crystal; symmetry; case; functional; result
Al₂Se₃; Cc; point defect F_Se, Wyckoff site 4a, (x, y, z) = (0.2, 0.09, 0.63), atomic chemical potentials minimizing the defect formation energy; r²SCAN with HSE06 band edges; "charge-state +1 formation energy (E_F at the VB maximum) -0.31 eV; charge-state 0 formation energy (E_F at the VB maximum) 1.50 eV; charge-state -1 formation energy (E_F at the VB maximum) 3.43 eV; charge-state -2 formation energy (E_F at the VB maximum) 6.82 eV"
GaInS₃; Cmc2₁; point defect N_S, Wyckoff site 4a, (x, y, z) = (0, 0.28, 0.24), atomic chemical potentials minimizing the defect formation energy; r²SCAN+rVV10 with HSE06 band edges; "charge-state +2 formation energy (E_F at the VB maximum) 1.72 eV; charge-state 0 formation energy (E_F at the VB maximum) 2.63 eV; charge-state -1 formation energy (E_F at the VB maximum) 3.44 eV"